DFT results

Ba4GaAl5MoO16 (I-4m2), (100) surface | DFT-PBEsol | γ_surf: 1.0 J/m²